Calculated properties

clean (110) facet of W, reaction C6H6 → C6H5* + H* (by C-H scission), cell footprint 1.13 nm²
functional: r²SCAN+rVV10
dTS(C–H) of the bond cleaved in the reaction: 1.67 Å
minimum possible magnitude of the transition state's imaginary frequency: 1127 cm^-1
ZPE correction to the transition-state energy, relative to the separated reactants: -0.28 eV